| Formula | Case | Functional | Remark | Migration energy within the (0 0 1) plane [eV] |
|---|---|---|---|---|
| SiC | Al migration by the vacancy mechanism, 4H, on Si's site, paired with a vacancy of Si, charge -1, unpaired electrons: 2 | RPA+ on HSE06's orbitals | The program warned of gap_may_close and lost_moment; this method missed its lab check | 5.42 |